Compound & Symmetry & Method & D(E$_F$) [per eV per atom] \\
\hline
Mg$_2$PdBi & P4/mmm, #123 & DFT-r2SCAN & 0.35 \\